Computed values

HISS predicts that W_{Zr} in Hf3Zr2CN4 [C2/m, No. 12] (1 out of 6) has an average DOS within approximately ±0.4 eV of the Fermi level of 0.248 states/eV per atom.
SevenNet-l3i5 (machine-learned potential) predicts that the (110) surface of AgCu2 [I4/mmm, No. 139] (7.7-Å-thick slab) has a surface energy per unit area of 1.1 J m⁻².
optB88-vdW predicts that the (100) surface of Zr2IrPtSi2 [Pmn21] (5.8 Å film) has an average DOS within approximately ±0.2 eV of the Fermi level of 0.844 states/eV per atom.
r²SCAN predicts that V_{Al} (q = 0) (site 3 of 3) in Ga3Al3As2Sb4 [Pm, No. 6] (relative to the pure elements, supercell of 24 atoms) (remark: doubtful) has a defect formation energy of 2.8 eV.
HISS predicts that a (110) film of RbK4F5 (about 11 Å thick ({321} on the underlying cubic axes), with Tl for the outermost K) has an ionization energy of 7.4 eV.
HSE12 gives Sc4SiTe3 [P2/c, No. 13] an average DOS within approximately ±0.4 eV of the Fermi level of 0.324 states/eV per atom.
WC gives V_{Zr} (q = 0) (site 2 of 3) in Zr3Ta2WC6 [P1, No. 1] (36-atom supercell) an average DOS within approximately ±0.4 eV of the Fermi level of 0.269 states/eV per atom.
r2SCAN+SOC gives V_{N} (q = 0) (site 2 of 5) in InAl5N5P [Cm, No. 8] (36-atom supercell) a computed gap between the highest occupied and lowest unoccupied levels of 0.000 eV.
EAM (force field) predicts that Fe3Co2 [I4/mmm] has a volume per atom of 11 Å^3/atom.
vdW-DF3-opt1 gives Al_{Zn} in Pd8Zn2P [P4/mmm, No. 123] (1 out of 8) (remark: doubtful: it includes the strain energy of another functional's geometry) a substitution energy E_sub of -1.3 eV.
GGA-PBEsol gives V_{Cl} (q = 0) (site 1 of 3) in La4CoCl5 [C2/m, No. 12] (30-atom supercell) an average DOS within approximately ±0.4 eV of the Fermi level of 0.700 states/eV per atom.
GGA-PBEsol gives the (0001) surface of Nb2Co3Zn2 [R-3m, No. 166] (19.0-Å-thick slab) an average distance from each atom to its closest neighbor of 2.442 Å, a slab thickness between the outermost nuclei of 17.59 Å and a minimum distance between any two atoms of 2.418 Å.